Simulation summary

With ωB97M-V//ωB97X-D3(BJ), we obtain for the gas-phase dissociation GaMe(PH3)⁺ → Ga(PH3)⁺ + CH3 (remark: not checked against measurements) a dissociation energy at 0 K of 0.91 eV.
Calculations on Hf0.75Zr0.25O2 in the tetragonal P42/nmc phase (cell and ions relaxed to zero stress, single Hf24Zr8O64 SQS cell) with r2SCAN+rVV10 yield an average Bader charge of Hf of 2.74 e, an average Bader charge of Zr of 2.70 e and an average Bader charge of O of -1.36 e.